First-principles data

r²SCAN+rVV10 run on pristine (-111) facet of m-HfO2, F atom (bonded to C; one of 5 alike) of intact adsorbed hexafluoroacetylacetone (enol), coverage 0.76 per nm² (remark: at best metastable, as a reacted form is lower) finished: bond length F-C = 1.33 Å, height above the adsorbate-free surface's top heavy atom = 2.0 Å